ordered BaZr$_{0.5}$Ti$_{0.5}$Se$_3$ (P$\bar{3}$m1, #164), 1.5 GPa by RPBE => density of states within about 0.2 eV of the Fermi level 0.301 states/eV per atom
W2Ir3Co3 (Amm2) by TPSS => density of states within about 0.2 eV of the Fermi level 0.561 states/eV per atom, spin polarisation near the Fermi level -2.88 %, largest spin moment on one atom 0.790 μB
ordered Sn$_{1.5}$Ge$_{1.5}$Pb$_2$ (Imm2, #44) by GGA-PBE => density of states within about 0.2 eV of the Fermi level 0.205 states/eV per atom, shear modulus (Hill average) 15.89 GPa, Young's modulus (Hill average) 41.13 GPa, Poisson's ratio (Hill average) 0.294, longitudinal speed of sound in a polycrystal 2.873 km/s, transverse speed of sound in a polycrystal 1.552 km/s
MnNbSi2 (P21), +1.6% uniaxial strain along [010] by r²SCAN => density of states within about 0.2 eV of the Fermi level 0.445 states/eV per atom, spin polarisation near the Fermi level 11.51 %, largest spin moment on one atom 2.494 μB
MoTi$_3$Ge$_4$ (R3, #146) by GGA-PBE => density of states within about 0.2 eV of the Fermi level 0.761 states/eV per atom
NaCl-type lanthanum monoantimonide by LDA (VWN) => density of states within about 0.2 eV of the Fermi level 0.138 states/eV per atom
TiWRuAg (P4mm, #99), with the lattice vectors of TiWRuCu by GGA-PBE => density of states within about 0.2 eV of the Fermi level 0.597 states/eV per atom, mean Fermi velocity 3.220 10⁵ m/s, Drude plasma energy (mean over directions) 3.619 eV, Drude plasma energy (in the basal plane) 4.041 eV, Drude plasma energy (along c) 2.574 eV, resistivity times mean free path, ρλ (mean over directions) 14.90 10⁻¹⁶ Ω m²
B2 ZrPd (Pm-3m) by LDA => density of states within about 0.2 eV of the Fermi level 1.208 states/eV per atom, mean Fermi velocity 4.720 10⁵ m/s